Compound; Symmetry; Method; Result
Ba2 Bi1 O6 Yb1; R-3; r²SCAN; "average volume of barium atoms by Bader partitioning 23.2 Å³; average volume of ytterbium atoms by Bader partitioning 11.7 Å³; average volume of bismuth atoms by Bader partitioning 12.1 Å³; average volume of oxygen atoms by Bader partitioning 14.3 Å³"
La2 Pd1 Te1; Cmcm; r²SCAN+rVV10; "elastic constant C44 22.5 GPa; elastic constant C55 49.9 GPa; elastic constant C66 13.9 GPa"
Am1 Bi3 Ce2; P-3m1; r²SCAN+rVV10; "real part of the dielectric function at 633 nm 8.4; dielectric loss factor ε″ at 633 nm wavelength 11"
C10H22Cl2CuN2O8S2; P-1; r²SCAN+rVV10; "valence-band effective DOS at 300 K 1.8e+20 cm^-3; energy separation to the next valence band of the same spin 1.63 eV; separation of the valence-band edges of the two spin channels 1.38 eV"
In5 La4 Y1; P4/mmm; r²SCAN; "hyperbolic spectral bandwidth Δ(ħω) 0.00 eV; average interband contribution to Im(ε) in the 800–2500 nm range 40"
Co2 Mg3 Sc2; Cmmm; r²SCAN; DOS at EF 0.41 per eV per atom
Hf2Zn2Ga; C2/m; r²SCAN; "Vzz(Ga) 4.91 ×10²¹ V/m²; electric field gradient asymmetry η at the gallium nucleus 0.41; Ga quadrupolar coupling constant CQ (absolute value) 20.3 MHz; max. NQR freq. (Ga) 10.4 MHz"
Cr2Te2Se; R-3m; r²SCAN+rVV10; "Cr 3d orbital occupancy per atom 4.8; barycentre of the filled part of the Cr 3d band referenced to the valence band edge Ev -2.43 eV; Te 5s orbital occupancy per atom 1.8; barycentre of the filled part of the Te 5s band referenced to the valence band edge Ev -11.18 eV; Te 5p orbital occupancy per atom 4.3; barycentre of the filled part of the Te 5p band referenced to the valence band edge Ev -2.70 eV"
Hf6Co5Ru; Immm; r²SCAN; volume per atom 16 A^3/atom
Ag2 Au1 Mg4; R-3m; r²SCAN; ΔHf -0.3 eV per atom
Ag2 La3 Pd4; C2/m; r²SCAN; "ε2^inter(3 eV) 13; ε2^inter(5 eV) 5.9"
Cs2Nb4O11; Imma; r²SCAN shifted to the HSE06 gap; "absorption threshold for vertical transitions at α = 1 μm⁻¹ 4.76 eV; theoretical absorption edge offset above Eg 0.19 eV; absorption threshold for vertical transitions at α = 10 μm⁻¹ 5.03 eV; α_direct at λ = 589 nm 0.00 per μm; ideal solar cell efficiency for a 0.5 μm thick absorber with direct absorption only 0.0 %"
SrNb2V2O11; Cm; r²SCAN shifted to the HSE06 gap; "static refractive index n(0) 2.10; high-frequency dielectric constant ε∞ 4.42; refractive index n (λ = 589 nm) 2.18; static electronic birefringence 0.010; Δn at 589 nm 0.020; Vd 18"
F6 K3 Ni1; I4/m; r²SCAN+U; "Vzz(Ni) -13.5 ×10²¹ V/m²; electric field gradient asymmetry η at the nickel nucleus 0.01; Ni quadrupolar coupling constant CQ (absolute value) 52.7 MHz; max. NQR freq. (Ni) 26.4 MHz"
Ca2 O6 Ta1 Y1; P2_1/c; r²SCAN; "elastic constant C44 84.5 GPa; elastic constant C55 72.9 GPa; elastic constant C66 91.1 GPa; elastic constant C15 0.3 GPa; elastic constant C25 13.9 GPa; elastic constant C35 -17.0 GPa"
Sn2SiSe4; Cm; r²SCAN+SOC; "valence-band spin splitting Δv 0.00 meV; valence-band linear Rashba/Dresselhaus spin-splitting coefficient 0.20 eV Å; spin splitting of the conduction band 120 meV; conduction-band spin-splitting coefficient α 0.87 eV Å"